Compound	System	Functional	Remark	Isotropic hyperfine constant a(²⁵Mg) [MHz]	b(²⁵Mg) = (A∥ − a)/2 [MHz]
MgO	complex formed by an aluminum dopant on a magnesium site and the hydrogen interstitial (Al_Mg–H_i), charge +1, spin 1/2, about Cs symmetry, nucleus: Mg with 1 H at 1.91 Å and 6 O at 2.08 to 2.18 Å, 1.91 Å from the atom with the most spin	DD-PBE0 on HSE06 geometries	this charge is never the stable one; the isotropic part lacks core polarization	3.58	-0.49